DFT results

TaSn2 (Fddd); DFT-r2SCAN; shear modulus μ: 53 GPa; Young modulus: 137 GPa
Mg13In3 (Amm2); DFT-r2SCAN; shear modulus μ: 17 GPa; Young modulus: 44 GPa
PbGa8Si7O28 (P1); DFT-r2SCAN; shear modulus μ: 55 GPa; Young modulus: 144 GPa
Ti2V2C3 (C2/m); DFT-r2SCAN; shear modulus μ: 157 GPa; Young modulus: 378 GPa
NdZrIr (Pnma); DFT-r2SCAN; shear modulus μ: 25 GPa; Young modulus: 70 GPa
Zr5BN4 (Cmcm); DFT-r2SCAN; shear modulus μ: 146 GPa; Young modulus: 363 GPa